[DFT (PBEsol)] sodium manganese dioxide (space group P-1, triclinic), -3% biaxial strain in the (001) plane: distance from sodium to the furthest atom in its first coordination sphere = 2.367 Å, ε_zz (z normal to the (001) plane) = 1.693 %
[DFT (PBEsol)] Na₄Cr₄PAs₃ (space group Pmm2, orthorhombic), +2.4% uniaxial strain along [001]: distance from sodium to the furthest atom in its first coordination sphere = 3.663 Å, average transverse strain = -0.612 %
[DFT (PBE)] disodium oxide (space group Pnma, orthorhombic), +2% uniaxial strain along [100]: distance from sodium to the furthest atom in its first coordination sphere = 2.535 Å, average transverse strain = -0.491 %
[DFT (PBE)] Na₂Bi₂S₃Se (space group Imm2, orthorhombic), -1.2% uniaxial strain along [010]: distance from sodium to the furthest atom in its first coordination sphere = 3.192 Å, average transverse strain = 0.227 %
[DFT (PBE)] Na4TeO5 (space group P-1), -2.4% biaxial strain in the (100) plane: distance from sodium to the furthest atom in its first coordination sphere = 2.688 Å, ε_zz (z normal to the (100) plane) = 1.112 %
[DFT (PBEsol)] sodium thioantimonate (space group I-43m, cubic), +4.5% shear strain between [001] and [110] (remark: doubtful): distance from sodium to the furthest atom in its first coordination sphere = 2.969 Å
[DFT (PBEsol)] Na3BiO4 (space group Cmmm), -2.4% biaxial strain in the (001) plane: distance from sodium to the furthest atom in its first coordination sphere = 2.563 Å, ε_zz (z normal to the (001) plane) = 0.986 %
[DFT (PBE)] NaLiTaNbO6 (space group C2), -2% biaxial strain in the (100) plane: distance from sodium to the furthest atom in its first coordination sphere = 2.480 Å, ε_zz (z normal to the (100) plane) = 0.932 %
[DFT (PBEsol)] Na₂LiNi₃O₆ (space group P-1, triclinic): distance from sodium to the furthest atom in its first coordination sphere = 2.324 Å
[DFT (r2SCAN)] Na₉Ga₄ (space group Cmcm, orthorhombic), at 3 GPa: distance from sodium to the furthest atom in its first coordination sphere = 3.751 Å, ΔV/V_0 = -12.49 %
[DFT (PBE)] NaLuTi₂O₆ (space group Amm2, orthorhombic), at 2.5 GPa: distance from sodium to the furthest atom in its first coordination sphere = 2.724 Å, ΔV/V_0 = -2.123 %
[DFT (PBEsol)] Na₂FeO₃ (space group Cmc2₁, orthorhombic), +0.5% biaxial strain in the (001) plane: distance from sodium to the furthest atom in its first coordination sphere = 2.390 Å, ε_zz (z normal to the (001) plane) = -0.513 %
[DFT (PBE)] Ga-jadeite (NaGaSi₂O₆), +1.5% uniaxial strain along [100]: distance from sodium to the furthest atom in its first coordination sphere = 2.444 Å, average transverse strain = -0.294 %
[DFT (PBE)] monoclinic soda ash, -1.2% biaxial strain in the (001) plane: distance from sodium to the furthest atom in its first coordination sphere = 2.695 Å, ε_zz (z normal to the (001) plane) = 1.250 %
[DFT (PBE)] NaY₂ScS₄ (space group C2/m, monoclinic), +3% uniaxial strain along [010]: distance from sodium to the furthest atom in its first coordination sphere = 2.814 Å, average transverse strain = -0.795 %
[DFT (PBEsol)] T1-phase sodium niobium oxide, -4.5% biaxial strain in the (001) plane: distance from sodium to the furthest atom in its first coordination sphere = 2.977 Å, ε_zz (z normal to the (001) plane) = 2.251 %
[DFT (r2SCAN)] Na4CuPdF8 (space group P-1): distance from sodium to the furthest atom in its first coordination sphere = 2.657 Å
[DFT (PBE)] α-sodium trioxovanadate(V), +2% biaxial strain in the (001) plane: distance from sodium to the furthest atom in its first coordination sphere = 2.737 Å, ε_zz (z normal to the (001) plane) = -0.937 %
[DFT (PBEsol)] orthorhombic NaTaO3 (space group Pnma), at 6 GPa: distance from sodium to the furthest atom in its first coordination sphere = 2.683 Å, ΔV/V_0 = -4.263 %
[DFT (PBEsol)] NaLiCo₂O₄ (space group Pmm2, orthorhombic), -0.8% uniaxial strain along [001]: distance from sodium to the furthest atom in its first coordination sphere = 2.302 Å, average transverse strain = 0.149 %
[DFT (r2SCAN)] Na3Y3Se5S (space group Cm), at 1 GPa: distance from sodium to the furthest atom in its first coordination sphere = 3.038 Å, ΔV/V_0 = -2.231 %
[DFT (PBE)] Ag₂Na₂Cl₃Br (space group Pmm2, orthorhombic), +1.6% biaxial strain in the (001) plane: distance from sodium to the furthest atom in its first coordination sphere = 2.997 Å, ε_zz (z normal to the (001) plane) = -1.521 %
[DFT (PBE)] Na₃Ag₂F₅ (space group Immm, orthorhombic), +2% uniaxial strain along [001]: distance from sodium to the furthest atom in its first coordination sphere = 2.444 Å, average transverse strain = -0.733 %
[DFT (PBEsol)] NaN3 (space group C2/m), at 6 GPa: distance from sodium to the furthest atom in its first coordination sphere = 2.388 Å, ΔV/V_0 = -18.86 %